Calculated properties

1. Cr1 Fe1 H1 O5 (C2/c): r2SCAN+U atomic volume 12.4 Å3/atom
2. LiMnFeF6 (P21): r2SCAN+U atomic volume 11.9 Å3/atom
3. (S2Cl3)2(SO4) (C2): r2SCAN+D4 atomic volume 22.3 Å3/atom
4. Na2 O5 Si2 (Ccc2): r2SCAN density 2.45 g cm⁻³, formation energy ΔE_cp relative to the most competing phases 17 meV per atom, cohesive energy of the solid 5.57 eV atom⁻¹ [lab value: Na2 O5 Si2 (phase not stated): density 2.496 g/cm³]